With LC-ωPBE-D3(BJ)/SMD//B3LYP-D4, we obtain for Si-Si scission by HF$_2$⁻(aq) (Si model cluster: SiH(SiH$_3$)$_2$-SiH$_3$) (without additional explicit water molecules, etchant 1 mol L⁻¹, associative route other than the lowest path found) (remark: this method missed its lab check; with so few waters the barrier may be far off) a Gibbs free energy barrier at 25 °C (largest rise from the reactants or any preceding minimum) of 109.2 kJ mol⁻¹.
With ωB97M-V/SMD//B3LYP-D4, we obtain for the reaction of HF with Si(OH)$_3$–Ge(GeH$_3$)$_3$ (model compound for SiGe) that cleaves the Si–Ge linkage in aqueous solution (3 additional explicit water molecules, 1 M etchant, associative mechanism) (remark: this method missed its lab check; ωB97M-V's barriers for Ge and SiGe are far above those from measured etch rates) a Gibbs free energy barrier at 25 °C (largest rise from the reactants or any preceding minimum) of 48.3 kJ mol⁻¹, a log10 of the per-bond transition state theory rate in s⁻¹ at 25 °C in 1 M etchant of 4.3 and a log10 k$_{Eyring}$ (second order, per bond, k in L mol⁻¹ s⁻¹, dilute limit, 25 °C) of 4.3.
With ωB97M-V/C-PCM//B3LYP-D4, we obtain for the rupture of the Si–O bond in the Si(OH)$_2$-O moiety of the Si(OH)$_2$O(SiH$_2$O) ring (a cluster mimicking strained SiO$_2$) by H$_3$PO$_4$ in aqueous medium (3 additional explicit water molecules, 1 M etchant, associative mechanism) (remark: this method missed its lab check) a Gibbs free energy barrier at 25 °C (largest rise from the reactants or any preceding minimum) of 25.7 kJ mol⁻¹ and a log10 of the per-bond transition state theory rate in s⁻¹ at 25 °C in 1 M etchant of 8.3.
With ωB97M-V/C-PCM//B3LYP-D4, we obtain for the reaction of H$_3$PO$_4$ with Al(OH)$_2$(H$_2$O)–AsH$_2$ (model compound for AlAs) that cleaves the Al–As linkage in aqueous solution (explicit solvation by 3 further H2O, 1 mol dm⁻³ etchant, direct mechanism involving no adduct, as an alternative to the lowest route found) (remark: this method missed its lab check; the metal has fewer neighbors than in many solids, so may react far more easily than its film; the metal may hold too few waters; ωB97M-V's barriers on metals are below measured ones) a Gibbs free energy barrier at 25 °C (largest rise from the reactants or any preceding minimum) of 43.3 kJ mol⁻¹.
Calculations on Si-Si scission by OH⁻(aq) (Si model cluster: Si(SiH$_3$)F$_2$-SiH$_3$) (2 additional explicit water molecules, 1 M etchant, associative mechanism) with ωB97M-V/C-PCM//B3LYP-D4 (remark: this method missed its lab check) yield a Gibbs free energy barrier at 25 °C (largest rise from the reactants or any preceding minimum) of 40.5 kJ mol⁻¹ and a log10 of the per-bond transition state theory rate in s⁻¹ at 25 °C in 1 M etchant of 5.7.
Calculations on Sn–O bond cleavage in Sn(OH)$_2$F-OSn(OH)$_3$ (a cluster model of SnO$_2$) by H$_2$O$_2$ in aqueous solution with the reagent's O–O bond left intact (3 additional explicit waters, etchant concentration 1 mol L⁻¹, via initial coordination of the entering ligand to the metal, not the lowest route located) with ωB97M-V/C-PCM//B3LYP-D4 (remark: this method missed its lab check; the metal has fewer neighbors than in many solids, so may react far more easily than its film; the metal may hold too few waters; ωB97M-V's barriers on metals are below measured ones; forms with a further bridge, which can be much lower, were left out) yield a Gibbs free energy barrier at 25 °C (largest rise from the reactants or any preceding minimum) of 72.8 kJ mol⁻¹.
With DLPNO-CCSD(T)/CBS//B3LYP-D4 plus ωB97M-V/SMD solvation, we obtain for the aqueous cleavage of the Si-Sb bond of SiF3-SbH2 (a cluster model of antimony-doped silicon) by HF (3 further explicit waters, etchant at 1 mol/L, an alternative to the lowest path found, associative path) (remark: this method missed its lab check) a Gibbs free energy barrier at 25 °C (largest rise from the reactants or any preceding minimum) of 79.3 kJ mol⁻¹.
With ωB97M-V/SMD//B3LYP-D4, we obtain for the aqueous cleavage of the Sn-O bond of Sn(OH)3-OGa(OH)2(H2O) (a cluster model of an oxide of In, Ga, Zn or Sn, such as IGZO or ITO) by acid hydrolysis with H3O⁺ (3 further explicit waters, etchant at 1 mol/L, hydrolysis) (remark: this method missed its lab check; the metal has fewer neighbors than in many solids, so may react far more easily than its film; the metal may hold too few waters; ωB97M-V's barriers on metals are below measured ones; forms with a further bridge, which can be much lower, were left out) a Gibbs free energy barrier at 25 °C (largest rise from the reactants or any preceding minimum) of 51.3 kJ mol⁻¹ and a log10 of the per-bond transition state theory rate in s⁻¹ at 25 °C in 1 M etchant of 3.8.